DFT results

| formula | case | method | remark | result |
|---|---|---|---|---|
| the gas-phase reaction Co(CH2CHCH2)(CO)3 → Co(CH2CHCH2)(CO)2 + CO | - | RPBE//PBE0-D3(BJ) | the same calculation in ωB97M-V missed its lab check | enthalpy of reaction at 298 K 90.4 kJ mol⁻¹ |
| gas-phase reaction Co(CO)3(NO) → Co(CO)2(NO) + CO | - | rev-vdW-DF2//PBE0-D3(BJ) | the same calculation in ωB97M-V missed its lab check | enthalpy of reaction at 298 K 170.8 kJ mol⁻¹ |
| gas-phase reaction Hf(NMe2)3(O2CH) → HfH(NMe2)3 + CO2 | - | CCSD(T)//PBE0-D3(BJ) | not checked against measurements | enthalpy of reaction at 298 K 185.5 kJ mol⁻¹ |
| gas-phase reaction AlH(CH3)I → AlI + CH4 | - | ωB97M-V//PBE0-D3(BJ) | not checked against measurements | enthalpy of reaction at 298 K 52.8 kJ mol⁻¹ |
| gas-phase reaction SiMe(NMe2)3 + HF → SiMeF(NMe2)2 + HNMe2 | - | ωB97M(2)//PBE0-D3(BJ) | not checked against measurements | enthalpy of reaction at 298 K -92.5 kJ mol⁻¹ |
| gas-phase ligand exchange between WO2Cl2 and Si2H6 to form WH(O)2Cl and SiH3SiH2Cl | - | PBE0-D3(BJ)//ωB97X-D3(BJ) | not checked against measurements | ΔH<sub>rxn</sub> at 298 K 45.0 kJ mol⁻¹ |
| the gas-phase reaction Co(iPr-dad)2 → Co(iPr-dad) + iPr-dad | iPr-dad: 1,4-diisopropyl-1,4-diazabutadiene | ωB97M(2)//PBE0-D3(BJ) | not checked against measurements; a ground state's spin is unsure | enthalpy of reaction at 298 K 297.1 kJ mol⁻¹ |
| gas-phase reaction CH3N(CH3)CH2C(CH3)O → CH3C(CH2)O + N(CH3)2 | - | r2SCAN+rVV10//PBE0-D3(BJ) | not checked against measurements | enthalpy of reaction at 298 K 262.9 kJ mol⁻¹ |
| the gas-phase ligand exchange Al(CH3CH(CH3)O)(CH3)2 + Si2H6 → AlH(CH3)2 + CH3CH(CH3)OSiH2SiH3 | - | PBE0-D3(BJ)//ωB97X-D3(BJ) | not checked against measurements | ΔH<sub>rxn</sub> at 298 K 62.4 kJ mol⁻¹ |
| the gas-phase reaction Ba(OtBu)2 → Ba(OH)(OtBu) + Me2C=CH2 | - | ωB97M(2)//PBE0-D3(BJ) | not checked against measurements | enthalpy of reaction at 298 K 67.4 kJ mol⁻¹ |
| the gas-phase insertion RhCl(PF3)2 + SiH2 → Rh(SiH2Cl)(PF3)2 | - | r2SCAN-D4//ωB97X-D3(BJ) | the same calculation in ωB97M-V missed its lab check on transition metals' reaction enthalpies | ΔH<sub>rxn</sub> at 298 K -303.6 kJ mol⁻¹ |
| the gas-phase reaction Si(OEt)4 + HF → SiF(OEt)3 + EtOH | - | ωB97M(2)//PBE0-D3(BJ) | not checked against measurements | enthalpy of reaction at 298 K -33.5 kJ mol⁻¹ |